First-principles data

Q: What does DFT (r2SCAN) give for KNaZnO2 (space group C2/c, #15) (remark: without LO-TO splitting)?
A: The top zone-centre optical mode is 540 1/cm.

Task: estimate the PBEsol+D3 result for Sr2AsCl (space group R-3m, #166).
Answer: elastic stiffness coefficient c13 23.15 GPa, elastic stiffness coefficient c33 37.02 GPa, elastic stiffness coefficient c44 24.98 GPa, Poisson's ratio (Voigt–Reuss–Hill average) 0.240, longitudinal sound velocity v_l (polycrystalline) 3.878 km/s and isotropic aggregate V_S 2.267 km/s